{"compound": "VMgO3", "space_group": "Cmcm", "system": "substitutional zinc on the vanadium site, 12.5% Zn doping", "method": "r²SCAN", "M_tot per cell [μ_B]": 5, "maximum local spin moment [μ_B]": 0.741}
{"compound": "CrB2", "space_group": "R-3m", "method": "TM", "computed energy band gap [eV]": 0.0, "measured": "CrB2 (P6/mmm): band gap = 0 eV (a metal, no gap)"}
{"compound": "TaLaBa2O6", "space_group": "R-3", "system": "substitutional palladium on the tantalum site, on 1 of 4 sublattice sites", "method": "optB86b-vdW", "M_tot per cell [μ_B]": 0.999, "maximum local spin moment [μ_B]": 0.295}
{"compound": "Au2Nb3", "space_group": "I4/mmm", "system": "substitutional ruthenium on the niobium site (next to 2 Au and 12 Nb), on 1 of 15 sublattice sites", "method": "PET-OMat-S (machine-learned potential)", "substitutional energy [eV]": 0.4}
{"compound": "Ag3AsSe4", "space_group": "Pmn21", "system": "(100) surface, 15.9 Å film", "method": "revTPSS", "computed energy band gap [eV]": 0.7}
{"compound": "Sr2LaSbO6", "space_group": "P21/c", "system": "neutral Sb vacancy, 40-atom cell, from the pure elements", "method": "r²SCAN+rVV10", "E_f [eV]": 13.6}
{"compound": "CdCl2", "space_group": "R-3m", "system": "2D sheet, 2-layer slab", "method": "r²SCAN", "ionization energy [eV]": 8.4}
{"compound": "CuLi5O4(100) slab", "space_group": "C2/m", "system": "slab thickness = 8.9 Å", "method": "GGA-PBEsol", "electron affinity (EA) [eV]": 4.7}
{"compound": "MoV(010) slab", "space_group": "Pmmn", "system": "slab thickness = 13.0 Å", "method": "LDA", "E_vac − EF [eV]": 5.1}
{"compound": "TaRb2FrTe4(001) slab", "space_group": "I-42m", "system": "slab thickness = 9.2 Å", "method": "HSE", "ionization energy [eV]": 5.2}
{"compound": "NbTi2SnS8", "space_group": "C2", "method": "HSE06+D3(BJ)", "computed energy band gap [eV]": 0.0}
{"compound": "Sn2CaBaO6", "space_group": "Pmn2_1", "system": "substitutional sulfur on the oxygen site (site 1 of 4), on 1 of 24 sublattice sites", "method": "GGA-PBEsol", "length of lattice vector a [Å]": 8.276, "cell length b [Å]": 5.770, "lattice constant c [Å]": 5.751, "mean distance between the dopant and its 2 nearest neighbours [Å]": 2.364, "atomic volume change ΔΩ/Ω0 [%]": 3.200}